Computed values

* CScTeY [P6<sub>3</sub>mc], (11-20) surface, film 7.3 angstroms in thickness: r2SCAN EA 3.18 eV
* B2 MnPd, Pb at the Mn position (Pb<sub>Mn</sub>), on 1 of 16 sublattice sites: N12 DOS near E<sub>F</sub> (about ±0.4 eV) 0.724 states/eV per atom, spin polarization ratio near the Fermi energy -2.90 %, net spin magnetization integrated over the cell 3.759 Bohr magnetons, largest on-site spin moment 3.696 Bohr magnetons
* CrS<sub>3</sub>Th [Pnma], (100) surface, film 14.2 angstroms in thickness: SevenNet-0 (machine-learned potential) (remark: not the ground state) surface energy 0.56 J/m^2
* HfSi<sub>2</sub>Ta<sub>2</sub>W [Fmm2], neutral Si antisite on the Ta site (Si<sub>Ta</sub>), 36-atom simulation cell, with respect to the elemental phases: HSE06 (remark: doubtful: it includes the strain energy of another functional's geometry) E<sub>form</sub> 2.21 eV
* CaO<sub>3</sub>Pt [P6<sub>3</sub>22]: r2SCAN (remark: doubtful) electron effective mass 1.80 m₀
* S<sub>2</sub>Sc<sub>4</sub>Zn [Cmcm], neutral missing Zn atom (v<sub>Zn</sub>), 28-atom host supercell: HLE17 DOS near E<sub>F</sub> (about ±0.4 eV) 0.903 states/eV per atom
* Al<sub>2</sub>Li<sub>2</sub>SeTe<sub>3</sub> [C2]: r2SCAN reciprocal of the direction-averaged inverse hole effective mass 0.522 m₀
* YPdAs2 [P4/nmm]: HSE12s computed band gap 0.00 eV
* Au<sub>3</sub>Co<sub>2</sub>Fe<sub>2</sub>Ni<sub>5</sub> [Cm]: r2SCAN magnetization M 1.16 μB/atom
* As<sub>4</sub>Ga<sub>4</sub>HgS [Cm], neutral missing Ga atom (v<sub>Ga</sub>) (site 3 of 4), 30-atom simulation cell, with respect to the elemental phases: SCAN+rVV10 (remark: doubtful: it includes the strain energy of another functional's geometry) E<sub>form</sub> 3.69 eV
* ordered YP<sub>0.8</sub>Sb<sub>0.2</sub> [R-3m], Si at the P position (Si<sub>P</sub>) (site 1 of 2), on 1 of 12 sublattice sites: PBEsol DOS near E<sub>F</sub> (about ±0.4 eV) 0.236 states/eV per atom
* Co<sub>3</sub>Nb<sub>2</sub>Sn [P6<sub>3</sub>/mmc], (10-10) surface, film 8.6 angstroms in thickness: HSE06 DOS near E<sub>F</sub> (about ±0.2 eV) 0.589 states/eV per atom
* Al<sub>3</sub>Co<sub>3</sub>Li<sub>3</sub>Nb<sub>2</sub>Ta [Imm2]: r²SCAN+rVV10 excess enthalpy over a mechanical mixture of F-43m LiTaCoAl and F-43m LiNbCoAl -0.248 meV per atom
* N<sub>2</sub>SeZr<sub>2</sub> [P6<sub>3</sub>/mmc]: r²SCAN+rVV10 cell volume per atom 15.2 Å3/atom
* fluorite-type PtSn2 [Fm-3m]: HSEsol DOS near E<sub>F</sub> (about ±0.4 eV) 0.283 states/eV per atom
* La3Ni4Ga2 [C2/m], (010) surface, 8.4 Å film: LDA computed band gap 0.00 eV